First-principles data

We ran DFT-r2SCAN on the empty Pt site on the Si-terminated I4/mmm Pt2Si(110) surface (unreconstructed, termination with the lowest surface energy) (remark: not checked against measurements; may not be converged with the cell's size) and found that its Vineyard attempt frequency across [-110] is 13 THz and its unstable-mode frequency at the saddle point, across [-110] (magnitude) is 1.1 THz. We ran DFT-r2SCAN on the Si vacancy on Pd-terminated Fe2P-type Pd2Si(11-20) (ideal cut, lowest-energy termination) (remark: not checked against measurements; its lowest form is Pd vacancy plus Pd on Si's site; the vibrations may not be converged with the k-points; a lower path may exist; this ideal face wouldn't be stable in equilibrium; the crystal distorts easily, so it may depend on the cell; may be far off, as the crystal is nearly unstable) and found that its Vineyard attempt frequency across [001] is 170 THz.